* normal spinel MgAl₂O₄, Na_Al defect: DFT-HSE06 nearest-neighbour Na–O distance, charge state +1 2.12 angstrom, Na displacement from the ideal lattice site, charge state +1 0.04 angstrom, nearest-neighbour Na–O distance, charge state 0 2.14 angstrom, Na displacement from the ideal lattice site, charge state 0 0.02 angstrom